EAM (force field) predicts that the (0 0 1) facet of intermetallic Zr2Ni7 (space group #12) (t_film = 17.9 Å) has a γ_surf of 2.02 J/m².